* Ta3NiB3 (Cmcm): a search for other structures (r2SCAN, from learned potentials' guesses) ΔE from this crystal to the lowest-energy alternative found by structure search 99 meV per atom